Simulation summary

Formula  Symmetry  Case  Theory  Surface energy [J/m²]
ScAlCO(21-30)  #186  -  r2SCAN meta-GGA  2.0
ThCr2Si2-type LaNi2As2(105)  -  NSP calculation  r2SCAN meta-GGA  0.8
K3Mg4Ga4(NO)F24·H2O(101)  #1  -  r2SCAN meta-GGA  0.5
BiCd2Cl7(10-2)  #4  -  r²SCAN+rVV10  0.2